First-principles data

[r²SCAN on PBEsol geometries] RhAl (#221), hydrogen atoms inserted at random interstitial positions, 2.8 per 100 lattice sites: rough share of the projected density of states at the Fermi level (on Rh) = 94 %, rough share of the projected density of states at the Fermi level (on Al) = 5 %, rough share of the projected density of states at the Fermi level (on H) = 0.0 %
[PBEsol + harmonic transition-state theory on rescaled r²SCAN geometries and vibrations] NbAl3 (#139), H_i migration, no tunneling, in the fastest direction, within the (001) plane, under 1 bar of H2, as if the solution stayed dilute and no compound formed (remark: not checked against measurements): log10 of the permeability in atoms/(m s) (100 °C) = 7.2, log10 of the permeability in atoms/(m s) (400 °C) = 12.6, log10 of the permeability in atoms/(m s) (800 °C) = 15.1
[ωB97M-V//r²SCAN+rVV10 with a CCSD(T) cluster correction] otherwise H-covered Si(001)-2×1, reaction BH2* + H* → BH* + H2(g) (elimination from an adsorbed fragment; the group's H leaves with the other site's H) at the two atoms of one dimer (Ge-BH2 and Ge-H), 2.36 nm² cell (remark: not checked against measurements; other bonds change too; the surface rearranged as it relaxed): desorption energy of the gaseous product = 0.03 eV
[r²SCAN+rVV10] perovskite (BaZrO3)_8 containing 2 substitutional Ca at Ba positions, one quasi-random cell, stress-free, space group Pmm2, pseudocubic axes a ≤ b ≤ c (remark: not checked against measurements): lattice constant a = 4.148 Å, lattice constant b = 4.154 Å, lattice constant c = 4.161 Å, volume per formula unit = 71.70 Å³
[rev-vdW-DF2] adlayer of CuCp on Cu(111), 0.9 nm² cell (remark: lies above a mixture of thinner and denser layers in rev-vdW-DF2): work function (2.2 per nm²) = 4.43 eV, mean Bader charge per adsorbate (2.2 per nm²) = -0.10 e
[RPA@PBEsol//r²SCAN+rVV10] PH3 on unpassivated, bare Ru(0001), coverage 0.99 per nm², intact (remark: not checked against measurements; at best metastable, as a reacted form is lower in r2SCAN+rVV10): adsorption energy (negative if bound) = -1.55 eV
[HSE06 hybrid DFT] ZnO, Zn vacancy, charge +1, spin 3/2, about C3v symmetry, nucleus: O with 3 Zn at 2.00 to 2.01 Å, with the most spin, mean of 3 alike: net p spin on the atom (in its PAW sphere) = 0.672 electrons
[ωB97M-V//ωB97X-D3(BJ)] gas-phase electron-impact dissociative ionization e + TiF3(OH) → TiF3⁺ + OH + 2e (remark: not checked against measurements): thermochemical threshold energy at 0 K = 13.90 eV
[r2SCAN meta-GGA] single water molecule introduced into a-Ga2O3 (remaining whole or reacting to form two -OH groups), charge 0, as two hydroxyls, with O bonded to Ga at 1.90 Å, Ga at 1.92 Å, and O bonded to Ga at 1.87 Å, Ga at 2.25 Å (remark: a learned potential made the glass): highest harmonic wavenumber of the defect's atoms, with the host held = 3292 cm-1, mean Bader charge of that O = -1.31 e
[r²SCAN + T-matrix and Boltzmann transport] c-BP, Li interstitial, charge +1, no free-carrier scattering (remark: this method missed its lab check on dopants that give free carriers): lattice thermal conductivity at 300 K (1e17 defects/cm³) = 473 W/(m K), lattice thermal conductivity at 300 K (1e18 defects/cm³) = 471 W/(m K), lattice thermal conductivity at 300 K (1e19 defects/cm³) = 456 W/(m K), lattice thermal conductivity at 300 K (1e20 defects/cm³) = 370 W/(m K), lattice thermal conductivity at 300 K (1e21 defects/cm³) = 201 W/(m K)
[ωB97M-V//ωB97X-D3(BJ)] gaseous InOBr, name: bromooxoindium (remark: not checked against measurements; spin-contaminated): anion vertical detachment energy = 3.20 eV
[r²SCAN+rVV10] AlN(10-10) with 1 ML NH2 atop surface Al and 1 ML H atop surface N (one per site), band of the scissor of NH2 bonded to Al (6 modes per cell) at the reacting site before the step N-H* + MoO2Cl2 → N-MoO2Cl* + HCl, 0.9 nm² cell: harmonic wavenumber (intensity-weighted mean) = 1557 cm-1, harmonic wavenumber with D in place of H = 1151 cm-1
[r²SCAN+rVV10] 5-atom Pt cluster on the Ta(110) surface, lowest form found, unreacted with the surface (remark: this method missed its lab check): binding energy per atom against isolated adatoms (positive if bound) = -0.02 eV, energy to detach one atom as an isolated adatom = 0.02 eV, energy per atom relative to the bulk metal = -1.44 eV, binding energy per atom against free atoms (positive if bound) = 7.55 eV, energy to split into adsorbed clusters of 3 and 2 atoms = 0.18 eV
[r²SCAN-D4//ωB97X-D3(BJ)] gas-phase dissociative electron attachment e⁻ + InMe(nPr) → In(nPr) + CH3⁻ (remark: not checked against measurements): thermochemical threshold energy at 0 K = 1.28 eV
[rev-vdW-DF2//r²SCAN+rVV10] tetramethylethylenediamine adsorbed on α-cristobalite SiO2(101) with 4.9 single silanols per nm², coverage 0.61 per nm², intact (remark: the same calculation in r2SCAN+rVV10 missed its lab check): adsorption energy (negative if bound) = -1.37 eV
[r²SCAN+rVV10] P21/c-Hf0.5Zr0.5O2, clamped to the polar phase's (001) plane at 0% biaxial strain, in its own lowest orientation, one quasi-random Hf16Zr16O64 cell (remark: not checked against measurements): mean static permittivity (at fixed strain) = 18.5, static permittivity normal to the film (at fixed strain, with its long axis along the film's normal and its twofold axis in the film's plane) = 15.4, mean optical permittivity = 4.76, lowest principal static permittivity (at fixed strain) = 15.1, middle principal static permittivity (at fixed strain) = 19.8, highest principal static permittivity (at fixed strain) = 20.7
[r²SCAN + T-matrix and Boltzmann transport] zinc-blende InP (F-43m), Fe on In's site, charge -1, 4 unpaired electrons, no free-carrier scattering, 1e20 defects/cm³ (remark: this method missed its lab check on dopants that give free carriers; the defect's scattering is probably a little low; leaves out scattering by the defect's spin or reorientation): mean phonon-defect scattering rate from the force-constant change alone (0.5 THz) = 0.016 ns⁻¹, mean phonon-defect scattering rate from the force-constant change alone (1 THz) = 0.35 ns⁻¹, mean phonon-defect scattering rate from the force-constant change alone (1.5 THz) = 2.4 ns⁻¹, mean phonon-defect scattering rate from the force-constant change alone (2 THz) = 14 ns⁻¹, mean phonon-defect scattering rate from the force-constant change alone (3 THz) = 12 ns⁻¹
[r²SCAN+rVV10] clean Co(0001) surface, reaction HfCl4 → HfCl3* + Cl* at a full inhibitor layer of aniline (bound by aniline → C6H6N* + ½ H2; 2.0 per nm²), less one molecule per cell,, 1.47 nm² cell (remark: an unconfirmed saddle): reacting Hf-Cl distance at the transition state = 2.95 Å, reacting Hf-Co distance at the transition state = 2.86 Å, reacting Cl-Co distance at the transition state = 2.55 Å
[rev-vdW-DF2] Cu3Au-type Pt3Zn: highest phonon frequency, without LO-TO splitting = 206 cm-1, zero-point energy = 0.022 eV/atom, vibrational entropy at 298 K per mole of formula units = 164.6 J/(mol K)
[r2SCAN meta-GGA] F on O's site in amorphous InGaZnO4 (cooled at 3 K/ps), charge +1, as a fluoride ion, with F bonded to In at 2.21 Å, In at 2.22 Å, In at 2.23 Å (remark: a learned potential made the glass): highest harmonic wavenumber of the defect's atoms, with the host held = 354 cm-1, Bader charge of that F = -0.79 e
[r²SCAN+rVV10] WCl5 adsorbed on hydroxylated monoclinic ZrO2(-111), with 4.5 bridging OH per nm², coverage 0.75 per nm², intact (remark: a bond of the surface opens): shortest bond from adsorbate Cl to surface Zr = 2.79 Å, shortest bond from adsorbate W to surface O = 1.78 Å, shortest hydrogen bond (O-H···Cl, from the surface's H to the acceptor) = 2.15 Å, largest change in W-Cl bond length on adsorption = 0.214 Å
[rev-vdW-DF2] bare Si(100), with buckled dimers (p(2×2)), band of the Hf-Cl stretch of Cl bonded to Hf (mixed with the motion of the slab's own bonds; the lower in wavenumber of 2 such; one mode per cell) at the reacting site after the step HfCl4 → HfCl3* + Cl*, 1.2 nm² cell (remark: not checked against measurements; the product may have lower forms; less sure, as it couples to atoms that were held): infrared intensity (per cell, field normal to the surface) = 0.5 km/mol
[r²SCAN+rVV10] (100) face of cubic TaN carrying 2.6 adsorbed fluorine atoms per nm², with no adsorbates beforehand, 0.77 nm² cell (remark: the starting surface has a lower form): number of broken back bonds in the cell = 0.0
[DFT-LDA] ZrO2:Ba (Pca2₁, 3.12% cation-site substitution, 1.56% of O sites vacant for charge balance), stress-free, one quasi-random Zr31BaO63 cell, uniform polarization reversal with oxygen crossing the cation planes, through Pbcm (remark: not checked against measurements): switching barrier = 127.6 meV per formula unit, energy of the reversed state relative to the start, with the dopants left in place = -0.1 meV per formula unit, spontaneous polarization (half the charge switched along c) = 63.2 μC/cm²
[scalar-relativistic r²SCAN] isolated neutral Ti–Sn atom pair, lowest electronic state found: energy of the next electron configuration found above the lowest (1 Å apart) = 0.01 eV, energy of the next electron configuration found above the lowest (1.1 Å apart) = 0.31 eV, energy of the next electron configuration found above the lowest (1.2 Å apart) = 0.55 eV, energy of the next electron configuration found above the lowest (1.3 Å apart) = 0.33 eV, energy of the next electron configuration found above the lowest (1.6 Å apart) = 0.37 eV, energy of the next electron configuration found above the lowest (1.8 Å apart) = 0.16 eV
[r²SCAN on r²SCAN+rVV10 geometries] free-standing Hf0.5Zr0.5O2 slab (parent phase: polar orthorhombic Pca21, orientation: (101), cation layers: 8), polar axis c, Hf and Zr in alternate planes, with 1 H2O taken up on each face and 1 × (H⁺ taken off on the positive face and H⁺ added on the negative face) per 37 Å² cell (remark: not checked against measurements): surface energy (mean of both faces, relative to the crystal and free H2O at 0 K) = 0.88 J/m2, energy relative to the bulk monoclinic (P21/c) phase and free H2O at 0 K = 306.7 meV per cation, energy of the crystal that it was cut from relative to the bulk monoclinic (P21/c) phase = 54.6 meV per cation, energy change from the bare film (per cell, taking up H2O, negative if favorable) = -4.930 eV
[r²SCAN+rVV10] clean Ir(111) surface, surface Ir atom (bonded to 9 Ir, and to Si of the adsorbate; 0.1 Å above the adsorbate-free surface's top heavy atom) beside reacted SiCl4 (split into Cl3Si (on Ir) and Cl (on Ir)), coverage 0.98 per nm² (remark: other products may be lower): shortest bond length Ir-Ir = 2.69 Å, longest bond length Ir-Ir = 2.75 Å, bond length Ir-Si (to the adsorbate) = 2.27 Å
[ωB97M-V/SMD//B3LYP-D4] the first transition state in the aqueous cleavage of the Si-N bond of Si(NH2)3-NHCH3 (a cluster model of SiCN) by HF with H3O⁺, 3 further explicit waters, etchant at 1 mol/L, its parts already together, associative path; at this point: Si-O forms: Si-N Wiberg bond order (bond to the leaving group) = 0.58, intrinsic atomic orbital charge on the central Si = 1.77 e, intrinsic atomic orbital charge on the leaving N = -0.65 e, Si-O Wiberg bond order (forming bond) = 0.10
[RPBE on r²SCAN geometries] Mo2C (#60), Al diffusing by the vacancy mechanism, on Mo's site, paired with a vacancy of Mo, axes a < c < b (remark: not checked against measurements): solute-vacancy binding energy (positive if they attract) = 0.09 eV
[r²SCAN + SOC + Boltzmann transport with a constant relaxation time] SnNb3S6 (#193), r2SCAN structure (remark: the same calculation in r2SCAN missed its lab check on Hall coefficients for a constant mean free path; so anisotropic that a polycrystal's value can lie far from the mean; numerically unsure, as it hardly conducts in one direction): ordinary weak-field Hall coefficient at 295 K (negative if electron-like) (field along a) = 8.11 ×10⁻¹⁰ m³/C, ordinary weak-field Hall coefficient at 295 K (negative if electron-like) (field along c) = 14.0 ×10⁻¹⁰ m³/C, ordinary weak-field Hall coefficient at 295 K (negative if electron-like) (averaged over directions) = 10.1 ×10⁻¹⁰ m³/C
[B2GP-PLYP-D3(BJ)//ωB97X-D3(BJ)] the gas-phase dissociative ionization e⁻ + MoCl4(NEtMe) → MoCl3(NEtMe)⁺ + Cl + 2 e⁻ (remark: not checked against measurements; spin-contaminated): thermochemical threshold energy at 0 K = 9.90 eV
[PBEsol ΔSCF on r²SCAN geometries] GaN, complex formed by the Ga vacancy and Ga-site Al, charge -3, atom: Al with 4 N at 1.79 to 1.93 Å, part of the defect (remark: such values missed their lab check, which had only other elements): core-level Al 2p binding-energy shift (relative to Al on Ga's site at charge 0) = -1.49 eV